DFT results

At the r2SCAN on r2SCAN+rVV10 geometries level, an N atom (bonded to 2 C and Hf, and to Si of the surface) of intact adsorbed HfCp(NMe2)3 on clean, dimerized Si0.5Ge0.5(100) with p(2x2) dimer buckling (coverage = 0.82/nm2) (remark: one random arrangement of the alloy; partly dissociated, with a bond stretched by over 18%; at best metastable, as a reacted form is lower) shows a Bader charge of N (ground state) of -1.48 e, a Bader charge of N (with the core hole, counting its charge) of -1.32 e and an adsorbate's gain of Bader electrons with the core hole (which overstates the charge transfer) of 0.22. At the harmonic transition-state theory on rev-vdW-DF2 level, SiHCl3* dissociation into SiHCl2* and Cl* on Si-terminated Mo3Si(110) with 14.8 preadsorbed F atoms per nm² (surface cell area 1.35 nm²) (remark: this method missed its lab check on clean surfaces' barriers; the layer has a lower arrangement that the search missed; the barrier may be too high, as the path starts above the reactants' lowest state; the surface itself rearranges; counts from the reactant's rearranged layer; the top may be too high, as its layer is in a higher form than the reactant's; may include a further rebuilding of the surface; a lower path may have been missed) shows a log10 of the reaction probability per collision from the gas (300 °C, if the layer doesn't block it) of -32.8. According to rev-vdW-DF2, OH/TiC(100), clean surface (molecular adsorbate, areal density 0.82 nm⁻²) (remark: the same calculation in r2SCAN+rVV10 missed its lab check; at best metastable, as a reacted form is lower in r2SCAN+rVV10) has an adsorption energy (negative if bound) of -2.84 eV. According to PBE0-D3(BJ)/SMD//B3LYP-D4, the aqueous oxidation of the Ge-H bond of GeH2(GeH3)-H (a cluster model of germanium) by ClO⁻ (3 further explicit waters, etchant at 1 mol/L, one-step oxidation) (remark: this method missed its lab check; B3LYP-D4 and ωB97M-V disagree, so the saddle may be misplaced; only the oxidant's O transfer was searched, and its Cl transfer may be much faster; ωB97M-V's barriers for Ge and SiGe are far above those from measured etch rates) has a Gibbs energy barrier at 25 °C (largest rise from the reactants or any minimum reached first) of 105.7 kJ/mol and a log10 of the Eyring rate per bond in s⁻¹ (25 °C, 1 mol/L of etchant) of -5.7. According to r2SCAN+rVV10, a single W adatom on α-cristobalite SiO2(101) with 4.9 Si-H per nm² (unreacted with the surface) (remark: this method missed its lab check; rests on an intact structure that is metastable against reacting with the surface) has a binding energy against the free atom (positive if bound) of 0.42 eV. According to r2SCAN+rVV10, the reaction SiMe3(NHSiMe3) → SiMe3* + NHSiMe3* (dissociative adsorption) on bare m-HfO2(-111) (1.31 nm² supercell) (remark: charges from the smooth valence density) has a total Bader charge of the atoms that came from the gas (at the transition state) of 0.15 e and a total Bader charge of the atoms that came from the gas (with the products adsorbed) of 0.17 e. At the HSE06 on r2SCAN geometries level, a Zn atom (bonded to 5 O; to 4 O without the defect; 3.52 Å from the defect) at an O vacancy holding one H (charge -1; as H on metal; the missing O was bonded to 2 In and 1 Zn; nearest metals In at 1.5 Å, In at 1.8 Å, Zn at 2.1 Å, Ga at 3.3 Å and Zn at 3.5 Å) in a-InGaZnO4 at a low density of 5.24 g/cm³ (remark: such values missed their lab check; a learned potential made the glass; it may ionize in a larger cell; metals trap two of the electrons, and in HSE06 such forms are almost never as stable as charge +1) shows a quadrupole coupling C_Q of ⁶⁷Zn of -24.5 MHz. According to DFT-HSE06, missing O atom near the interface of amorphous HfO2 with amorphous SiO2 (1.4 Å into the amorphous SiO2 from interface 2, total charge +1, reaction: H in the O vacancy → the vacancy + H on a nearby anion) (remark: one path at one site in one model; an end point may not be fully relaxed; may include a change elsewhere in the stack; more than one step, with one saddle converged; the reactants have a lower arrangement; not checked against measurements) has a forward barrier of 3.08 eV.